Compound & Space group & Theory & Result \\
\hline
CaLaMgAl2Si3O12(OH) & P21/m & r²SCAN & bulk modulus B_0 135 GPa \\
HfFeAs & P4/nmm, no. 129 & r²SCAN & maximum ρλ over the transport axes 36.1 ×10⁻¹⁶ Ω m² \\
C2H10Cl2N2O & P21/c, no. 14 & r2SCAN + SOC & E_g (r2SCAN+SOC) 6.05 eV \\
LiMn(PO4)(OH) & P-1 & r2SCAN+U & effective hole mass 21° away from the [10−1] direction 4.0 mₑ; effective hole mass 16° away from the [1−11] direction 7.0 mₑ; effective hole mass 28° away from the [110] direction 16 mₑ \\